r2SCAN+rVV10 gives C24H26Cl14N4Si in C2/m, No. 12 an effective mass of holes in the a direction of 4.8 m_0.

DFT-r2SCAN gives Sc2CuAgSn2 in P3m1 a mean imaginary dielectric constant ε₂ due to interband transitions at wavelengths of 800 to 2500 nm of 16.